{"formula": "vapor-phase conversion of Ni(CO)₃ into Ni(C₂H₅)I(CO)₃ via CH₃CH₂I oxidative addition", "xc": "ωB97X-D3(BJ)", "remark": "the path may end in a higher isomer of the product", "d(C–I) of the broken bond in the product [Å]": 4.54, "BO_Mayer(C–I) of the broken bond in the product": 0.09, "product Ni-C bond length (bond formed by the reaction) [Å]": 1.98, "BO_Mayer(Ni–C) of the new bond in the product": 0.89, "product Ni-I bond length (bond formed by the reaction) [Å]": 2.55, "BO_Mayer(Ni–I) of the new bond in the product": 0.83}